Simulation summary

Compound & Space group & System & Functional & Remark & Result \\
\hline
5-layer MoSe2 with AbA BcB AbA CaC AbA stacking & - & registry given bottom first, anions in caps & optB86b-vdW & not checked against measurements & V_2 − V_1 (mean electrostatic potential at each layer's atoms, layers numbered from the bottom) -39.3 mV; V_3 − V_2 (mean electrostatic potential at each layer's atoms, layers numbered from the bottom) 49.6 mV; V_4 − V_3 (mean electrostatic potential at each layer's atoms, layers numbered from the bottom) 50.2 mV; V_5 − V_4 (mean electrostatic potential at each layer's atoms, layers numbered from the bottom) -58.0 mV \\
wurtzite aluminum nitride & - & Sc(Al)–Ti(Al) complex, charge -1, spin 1, about Cs symmetry, nucleus: Al with 4 N at 1.85 to 1.92 Å, 3.27 Å from the atom with the most spin, mean of 2 alike & DD-PBE0 on HSE06 geometries & the isotropic part lacks core polarization & ²⁷Al isotropic hyperfine coupling constant 2.83 MHz; ²⁷Al anisotropic hyperfine constant b (A∥ = a + 2b) 0.34 MHz \\
amorphous In-Ga-Zn oxide (In:Ga:Zn = 1:4:1) & - & O atom (bonded to 3 Ga and 1 Zn; 3.12 Å from the defect) at an O vacancy holding one H (charge +1; as H on metal; the missing O was bonded to 1 In, 2 Ga and 1 Zn; nearest metals Ga at 1.8 Å, Zn at 2.1 Å, Ga at 2.3 Å, In at 2.4 Å and Ga at 3.5 Å) & LAK on r²SCAN geometries & such values missed their lab check; a learned potential made the glass & nuclear quadrupole coupling constant C_Q of ¹⁷O 3.13 MHz \\
uncovered (111) face of rhodium & - & band of the skeletal bend at N bonded to two C and two Rh (mixed with the skeletal bend at Rh bonded to N and 9 Rh; the lower in wavenumber of 2 such; one mode per cell) at the reacting site before the step NMe2* + H* → HNMe2 (earlier: HNMe2 dissociates at a bond to H), in-plane cell area of 1.0 nm² & rev-vdW-DF2 & such values missed their lab check in r2SCAN+rVV10 & vibrational frequency in the harmonic approximation 298 1/cm \\
reaction Co(tmeda)Cl2* + H* → Co(tmeda)Cl* + HCl* on Co/Si-terminated CoSi2(110) & - & tmeda: tetramethylethylenediamine & rev-vdW-DF2 & this method missed its lab check; the path's real top is probably higher; probably too high; only an estimate, as no saddle converged & activation energy relative to the separately adsorbed reactants 1.00 eV \\
amorphous InZnO_x (In/Zn = 2/1) & - & 10 non-hydroxyl O atoms (those within 4 Å of the defect) at interstitial H (charge -1; as a hydroxyl; nearest metals In at 2.6 Å, In at 2.8 Å, In at 2.8 Å, In at 2.8 Å and In at 3.2 Å) & DFT (r2SCAN) & not checked against measurements; a learned potential made the glass; it may ionize in a larger cell; metals trap two of the electrons, and in HSE06 such forms are almost never as stable as charge +1; includes a lasting rearrangement of the glass; without the cell's charged background, about 0.2 eV higher per unit of positive charge & site-averaged initial-state O 1s CLBE shift relative to the same sites without the defect -0.13 eV \\
amorphous InGaO_x (In/Ga = 1/2) & - & hydroxyl's H at interstitial H (charge +1) & DFT (r2SCAN) & such values missed their lab check, which had only other elements; a learned potential made the glass; some sites aren't minima in HSE06; some sites include a lasting rearrangement of the glass & absolute ²H quadrupole coupling constant C_Q, averaged over 32 sites 0.225 MHz; ²H nuclear quadrupole coupling constant C_Q (absolute value, minimum over 32 sites) 0.161 MHz; ²H C_Q magnitude (max. of 32 sites) 0.288 MHz; standard deviation (1σ) of the magnitude of the ²H quadrupolar coupling constant C_Q over 32 sites 0.040 MHz; ⟨abs(C_Q)⟩ of ²H over 7 sites whose O is bonded to 2 Ga 0.242 MHz; average absolute value of C_Q(²H) across the 7 O–H sites whose O has 2 In and 1 Ga bonded neighbors 0.198 MHz \\
added In atom in a-Zr2Al2O7 & - & in the +2 charge state, mean over the most stable site of each cell & DFT (r2SCAN) & this method missed its lab check; a learned potential made the glass & separation of the indium atom from its closest neighbor 2.14 Å \\
disilicon dinitride oxide (Si2N2O) & Cmc21, #36 & point defect Mn(Si), charge -2, spin 5/2, about C1 symmetry, nucleus: Si with 1 O at 1.64 Å and 3 N at 1.64 to 1.75 Å, 3.21 Å from the atom with the most spin & DD-PBE0 on HSE06 geometries & - & Voronoi spin population of the atom 0.011 electrons \\
SiO2 on Si0.75Ge0.25(110) coherently strained to Si & - & Si dangling bond (backed by three Si, a centre of the Pb family) with added OH near the interface, 0.8 angstroms inside the Si0.75Ge0.25 from interface 2 & hybrid DFT (HSE06) & one site in one model & net spin moment of the cell at charge 0 0.00 μB \\
complex of a Ga vacancy and added H near the a-HfO2/a-InGaZnO4 heterointerface & - & 1.0 Å deep in a-InGaZnO4, measured from interface 1 & DFT (r2SCAN) & one site in one model; its depth differs with its charge; this method missed its lab check & O–H bond length in charge state +1 0.990 Å; harmonic wavenumber of the O-H stretching vibration for charge state +1 3210 1/cm; anharmonic ν(O-H), q = +1 2869 1/cm; harmonic ν̃(O–D) for defect charge +1 2337 1/cm; anharmonic O-D LVM wavenumber, q = +1 2159 1/cm \\
protolytic elimination of CH3OH from HfH2(CH3O)2 + H2 to form HfH3(CH3O) in the gas phase & - & - & transition-state theory with Eckart tunneling on r²SCAN-D4//ωB97X-D3(BJ) & the same calculation in ωB97M-V missed its lab check on rates; in ωB97M-V at 300 °C it's limited by the products' separation, so only an upper bound & log10 of the high-pressure-limit rate constant (cm³ molecule⁻¹ s⁻¹) at 100 °C -37.0; log10 of the high-pressure-limit rate constant (cm³ molecule⁻¹ s⁻¹) at 200 °C -30.8; log10 of the high-pressure-limit rate constant (cm³ molecule⁻¹ s⁻¹) at 300 °C -26.8; log10 of the high-pressure-limit rate constant (cm³ molecule⁻¹ s⁻¹) at 400 °C -24.0 \\
the first transition state in the aqueous cleavage of the Si-H bond of Si(SiH3)3-H (a cluster model of silicon) by HF2⁻ & - & 4 further explicit waters, etchant at 1 mol/L, associative path; at this point: Si-F forms and 2 H transfers & ωB97M-V/SMD//B3LYP-D4 & - & Wiberg bond order (WBO) of the silicon–hydrogen bond to the leaving group 0.92; IAO-derived charge of the silicon center 0.26 e; partial charge on the leaving hydrogen from intrinsic atomic orbital analysis -0.13 e; bond order (Wiberg) of the nascent Si–F bond 0.19 \\
amorphous GaZnO_x (Ga/Zn = 2/1) & - & Ga atom (bonded to 5 O; 3.45 Å from the defect) at interstitial H (charge +1; as a hydroxyl; nearest metals Ga at 2.4 Å, Ga at 2.5 Å, Zn at 2.5 Å, Ga at 2.6 Å and Ga at 3.4 Å) & DFT (r2SCAN) & not checked against measurements; a learned potential made the glass; includes a lasting rearrangement of the glass; without the cell's charged background, about 0.2 eV higher per unit of positive charge; with the core hole its sign may differ & initial-state Ga 1s core-level shift (CLS) from the mean Ga binding energy in the defect-free film 0.11 eV; initial-state ΔBE(Ga 1s) vs. the same atom without the defect 0.03 eV \\
B_i at the t-WSi2(110)/3C-SiC(111) CSL interface (Si-terminated SiC) & - & minimum-energy interstitial site, 1 solute atom/0.71 nm², supercell matching 4:9 surface cells, rotation θ = 0.2°, ε(SiC) = -1.7%, -2.5% & DFT (r2SCAN) & not checked against measurements; an idealized interface, with no sites tried inside the SiC & energy of the segregated solute minus that of the solute at an interstitial site in bulk WSi2 -2.25 eV \\
CNH(ads) → NH(ads) + C(ads) on the mixed Al/Cu-terminated θ-CuAl2(101) surface & - & - & harmonic transition-state theory on rev-vdW-DF2 & this method missed its lab check on barriers; the surface itself rearranges & log10 of the backward rate constant in site⁻¹ s⁻¹ at 300 °C and unit coverages -0.8 \\
CH3C(CH2)O* + O* → CH3C(CH)O* + OH* step on the (110) surface of W & - & - & optB88-vdW//rev-vdW-DF2 & the same calculation in rev-vdW-DF2 missed its lab check & activation energy relative to the separately adsorbed reactants 1.35 eV \\
amorphous Ga-Zn oxide (Ga:Zn = 1:2) & - & O atom (bonded to 4 Zn; 3.27 Å from the defect) at interstitial H (charge +1; as a hydroxyl; nearest metals Zn at 2.4 Å, Zn at 2.4 Å, Zn at 2.4 Å, Ga at 2.6 Å and Zn at 2.8 Å) & HSE06 on r²SCAN geometries & such values missed their lab check; a learned potential made the glass; includes a lasting rearrangement of the glass & nuclear quadrupole coupling constant C_Q of ¹⁷O -2.19 MHz \\
W(110)/monoclinic HfO2(010)/W(110) with an excess of 5.6 O atoms nm⁻² & - & O atom (bonded to 1 W at 1.96 Å and 2 Hf at 2.04 to 2.36 Å; 2.4 Å from the defect's centre; 2.2 Å into the monoclinic HfO2(010) from the electrode's outer plane) at interstitial O (1.3 Å outside the electrode's outer plane) in a stack & LAK ΔSCF on r²SCAN geometries & atoms' shifts narrowly missed their lab check; one small model of the interface & O 1s BE shift vs. the same atom without the defect -0.20 eV \\
vitreous In2O3 & - & reaction In-O + CH3OH → In-OCH3 + H-O of one molecule with one In-O bond, at one 2.12 Å bond picked for a low product, with the attacked In bonded to 6 O, and the leaving O to 4 In at angles of 94°, 94° and 115° to the bond, before the molecule comes & r²SCAN+rVV10 & a learned potential made the glass & Bader charge on In at the site of attack 1.91 e; partial charge (Bader) on the leaving O -1.27 e \\
reaction H2* → 2 H* on Si-terminated PtSi(011) (axes b < a < c) precovered with 15.8 Si per nm² & - & in-plane cell area 1.58 nm² & harmonic transition-state theory on rev-vdW-DF2 & this method missed its lab check on clean surfaces' barriers; the surface itself rearranges; the layer rearranges into a lower form than its reference; an adsorbed state may be short-lived; the search may have missed a lower arrangement of the layer & log10 of the backward rate constant in site⁻¹ s⁻¹ at 300 °C and unit coverages -2.8 \\
MoO2(acac)2 adsorbed on Mo(110) precovered with 14.3 Al per nm² & - & 1.75 nm² cell, acac: acetylacetonate & rev-vdW-DF2 & - & adsorbate net charge from Bader charge analysis -5.20 e; adsorption-induced work function change -0.93 eV; highest harmonic wavenumber of the adsorbate 3118 1/cm \\
adsorbate-free Si(001)-2×1 with SB steps in the rebonded configuration & - & reaction SbH3(g) → SbH2* + H* (dissociative adsorption) at the two atoms of the upper terrace's last dimer (bare Si and bare Si), A = 4.73 nm² per surface cell & rev-vdW-DF2//r²SCAN+rVV10 & not checked against measurements; the steps were kept buckled, though a level form with spins is lower in some methods & reaction energy from separated reactants to product -2.30 eV \\
In-Ga-Zn oxide (amorphous, 1:3:2 metal atomic ratio) & - & O atom (neighbours Ga at 1.82 Å (which has 4 O), Ga at 1.89 Å (5 O), Zn at 1.97 Å (5 O)), non-defective cell, melt-quench realization 6, spectrum broadened by 1 eV, photon energies calibrated using the experimental ZnO peak & r²SCAN with half a core hole & not checked against measurements; a learned potential made the glass & O K-edge XANES peak height (absolute cross section, peak 1 of 2) 1.21 Mb; oxygen K-edge photoabsorption cross section at peak 2 of 2 0.73 Mb \\